Calculated properties

Crystal & Space group & System & Theory & Remark & Result \\
\hline
SbV2 (001) & No. 129 & - & DFT-r2SCAN & on (001), next to Sb & r²SCAN barrier height Eb for dissociative chemisorption of gaseous H2O 1.86 eV; kinetic barrier to dissociation of surface-bound H2O with the r2SCAN meta-GGA 1.96 eV; r2SCAN TS energy for H2O dissociation relative to the gas-phase molecule and clean surface 1.856 eV; r2SCAN final-state (FS) energy of H2O split into neighbouring adsorbates 1.38 eV \\
Fe3GeNi12 (114) & No. 123 & - & DFT-r2SCAN & on (114), O next to Fe, H to Fe and Ni & r²SCAN barrier height Eb for dissociative chemisorption of gaseous H2O 0.35 eV; kinetic barrier to dissociation of surface-bound H2O with the r2SCAN meta-GGA 0.85 eV; r2SCAN TS energy for H2O dissociation relative to the gas-phase molecule and clean surface 0.352 eV \\
CaCu2Zn3 (0001) & No. 191 & - & DFT-r2SCAN & on the CaCu2 side of (0001), with the saddle 0.14 eV below the gas & r²SCAN barrier height Eb for dissociative chemisorption of gaseous H2O 0.00 eV \\
hafnium tin carbide MAX phase (0001) & - & - & the study of a molecule's splitting in DFT (r²SCAN, on a path from the gas that only a learned potential relaxed) & on the Hf side of (0001) & r²SCAN barrier height Eb for dissociative chemisorption of gaseous H2O 0.00 eV \\
TiNiSi-type LaPtSn & Pnma & (101) surface & DFT-r2SCAN & on (101), with the saddle 0.92 eV below the gas & r²SCAN barrier height Eb for dissociative chemisorption of gaseous H2O 0.00 eV \\
Hf4C3 & C2/c & (24-1) surface & DFT-r2SCAN & on (24−1), with the saddle 0.67 eV below the gas & r²SCAN barrier height Eb for dissociative chemisorption of gaseous H2O 0.00 eV \\
Be3Pd (112) & No. 139 & - & DFT-r2SCAN & on (112) & r²SCAN barrier height Eb for dissociative chemisorption of gaseous H2O 0.00 eV \\
beryllium (10-10) & No. 194 & - & DFT-r2SCAN & on (10−10) & r²SCAN barrier height Eb for dissociative chemisorption of gaseous H2O 0.17 eV; kinetic barrier to dissociation of surface-bound H2O with the r2SCAN meta-GGA 0.70 eV; r2SCAN TS energy for H2O dissociation relative to the gas-phase molecule and clean surface 0.174 eV \\
Mn3N (11-21) & No. 182 & - & DFT-r2SCAN & on (11−21), with the saddle 0.14 eV below the gas & r²SCAN barrier height Eb for dissociative chemisorption of gaseous H2O 0.00 eV \\
GaSb2Ti5 (101) & No. 140 & - & DFT-r2SCAN & on (101), with the saddle 1.08 eV below the gas & r²SCAN barrier height Eb for dissociative chemisorption of gaseous H2O 0.00 eV \\
CaCu5-type Cu5La (10-10) & - & - & DFT-r2SCAN & on the LaCu side of (10−10), with the saddle 0.83 eV below the gas & r²SCAN barrier height Eb for dissociative chemisorption of gaseous H2O 0.00 eV \\
V6MnSi & Pm-3 & (210) surface & DFT-r2SCAN & on (210), with the saddle 0.85 eV below the gas & r²SCAN barrier height Eb for dissociative chemisorption of gaseous H2O 0.00 eV \\